Computed values

We ran PBEsol ΔSCF on r2SCAN+rVV10 geometries on a surface Al atom (bonded to 2 F and 2 O; 1.0 Å below the surface's top heavy atom) of amorphous Al2O3 with 7.2 F per nm² (remark: its lab check passed, but had no case like this; one small patch, and a learned potential made the glass; the surface is metastable, as it has a lower form) and found that its ΔEB(Al 2p3/2) relative to the substrate line is 0.01 eV.

We ran PBEsol ΔSCF on r2SCAN+rVV10 geometries on an Al atom (in C4H10AlO; bonded to O and C, and to 2 N of the surface) of the adsorbed product of the step N-H* + AlMe2(OiPr) → N-AlMe(OiPr)* + CH4 on AlN(10-10) with one NH2 on each surface Al atom and one H on each surface N atom (1.08 nm⁻² coverage) (remark: its lab check passed, but had no case like this; the product may have lower forms) and found that its ΔEB(Al 2p3/2) relative to the substrate line is 0.17 eV.

We ran RPBE ΔSCF on r2SCAN+rVV10 geometries on a surface Al atom (bonded to 6 Ru and 3 Al, and to 2 C and Cr of the adsorbate; 0.1 Å below the adsorbate-free surface's top heavy atom; one of 2 alike) beside intact adsorbed Cr(CO)6 on bare, unpassivated (110) RuAl (1.00 nm⁻² coverage) (remark: its lab check passed, but had no case like this; at best metastable, as a reacted form is lower) and found that its ΔEB(Al 2p3/2) relative to the substrate line is 0.69 eV.

We ran PBEsol ΔSCF on r2SCAN+rVV10 geometries on a surface Al atom (bonded to 6 Ni and 4 Al, and to O of the adsorbate; 0.1 Å above the adsorbate-free surface's top heavy atom; one of 2 alike) beside intact adsorbed HCOOH on bare, unpassivated (110) NiAl (1.08 nm⁻² coverage) (remark: its lab check passed, but had no case like this) and found that its ΔEB(Al 2p3/2) relative to the substrate line is 0.23 eV.